Computed values

OFR2 run on trigonal Ti₃VAl₂N₂ (P3m1) finished: enthalpy of formation = -1.2 eV/atom
GGA-PBEsol run on monoclinic CsZnInBr₄Cl₂ (C2) finished: enthalpy of formation = -1.3 eV/atom
optB88-vdW run on AgAu2Cu2 (C2/m) (remark: doubtful: it includes the strain energy of another functional's geometry) finished: enthalpy of formation = 0.0 eV/atom
r2SCAN+SOC run on orthorhombic HfTi₃N₄ (Pmmm) finished: enthalpy of formation = -1.9 eV/atom
r²SCAN run on TiAg3 (P63/mmc) finished: enthalpy of formation = 0.1 eV/atom
r²SCAN run on Ga4S4TeSe (Imm2) finished: enthalpy of formation = -0.7 eV/atom
rev-vdW-DF2 run on orthorhombic BaCa₃Ir₂Ag₂N₂ (Fmmm) (remark: doubtful: it includes the strain energy of another functional's geometry) finished: enthalpy of formation = -0.6 eV/atom
r2SCAN+D3(BJ) run on KMg4Sb3 (R-3m) finished: enthalpy of formation = -0.6 eV/atom